First-principles data

[r2SCAN meta-GGA] CuHg2GaS4 (space group I-4), (110) surface, ending in half a plane of CuHg over S: half the trace of the surface stress tensor (tensile positive) = 0.1 N/m
[HSE06 hybrid DFT] ordered Hf0.5Zr0.5O2 (space group Pc), magnesium replacing hafnium adjacent to silicon replacing hafnium, ordered alloy (remark: the host may rearrange around Mg_Hf–Si_Hf(0)): metastable ε(0/-) − Ev = 1.94 eV, metastable Ec − ε(0/-) = 3.64 eV